First-principles data

Calculations on Al2AsSb in F-43m (-1% biaxial strain in the (001) plane) with PBE yield a hole mass (harmonic mean over directions) of 0.195 m_e.